DFT results

Q: What does ensemble Monte Carlo (on r2SCAN's valleys corrected by HSE06) give for YAg3Te3 (R-3) (bands: hse06, direction: fastest, kelvin: 300, field: 100, length: 50)?
A: The transient electron drift velocity averaged over the initial 50 nm at 100 kV/cm is 0.28 10⁷ cm/s and the μ_e along the field (Monte Carlo) is 430 cm²/(V s).